First-principles data

We ran r²SCAN+rVV10 on ICl (P21/c) and found that its minimum iodine–chlorine bond distance d<sub>min</sub> is 2.40 Å. When BaPd<sub>5</sub>Sn<sub>3</sub> (Cmcm) is calculated with DFT-r2SCAN, the minimum palladium–tin bond distance d<sub>min</sub> is 2.59 Å and the minimum barium–tin bond distance d<sub>min</sub> is 3.61 Å. When ScTaCoRu (F-43m) is calculated with DFT-r2SCAN, the minimum scandium–cobalt bond distance d<sub>min</sub> is 2.72 Å, the minimum tantalum–cobalt bond distance d<sub>min</sub> is 2.72 Å and the minimum tantalum–ruthenium bond distance d<sub>min</sub> is 2.72 Å. When ReP<sub>2</sub>O<sub>7</sub> (P-1) is calculated with DFT-r2SCAN, the minimum phosphorus–oxygen bond distance d<sub>min</sub> is 1.51 Å and the minimum rhenium–oxygen bond distance d<sub>min</sub> is 2.00 Å. We ran r²SCAN+rVV10 on Sr<sub>6</sub>P<sub>3</sub>S (P2<sub>1</sub>/c) and found that its minimum strontium–phosphorus bond distance d<sub>min</sub> is 2.91 Å and its minimum strontium–sulfur bond distance d<sub>min</sub> is 2.91 Å. When In<sub>4</sub>PbBi<sub>3</sub> (I4/mcm) is calculated with r²SCAN+rVV10, the minimum lead–bismuth bond distance d<sub>min</sub> is 3.22 Å and the minimum In–In interatomic distance is 3.29 Å. When Sr(BF<sub>4</sub>)<sub>2</sub> (strontium tetrafluoroborate) (C2/m) is calculated with DFT-r2SCAN, the minimum boron–fluorine bond distance d<sub>min</sub> is 1.39 Å and the minimum strontium–fluorine bond distance d<sub>min</sub> is 2.51 Å. We ran DFT-r2SCAN on FeNi<sub>4</sub>Al (C2/m) and found that its minimum iron–nickel bond distance d<sub>min</sub> is 2.45 Å, its minimum nickel–aluminum bond distance d<sub>min</sub> is 2.46 Å and its minimum Ni–Ni interatomic distance is 2.46 Å.